Simulation summary

1. amorphous InGaZnO4 of low density (4.75 g/cm³), O atom (bonded to 1 Ga and 3 Zn at 1.85 to 2.18 Å), defect-free, quenched sample 3: r²SCAN with semicore states (remark: such values missed their lab check; a learned potential made the glass) electric quadrupole coupling constant C_Q of the O-17 nucleus -3.19 MHz